Within ωB97X-D3(BJ), gaseous SnMe3(O2CH) (name: (formato)trimethyltin) is found to have a largest C-Sn-O angle of 148 degrees and a O-Sn-O angle of 51 degrees.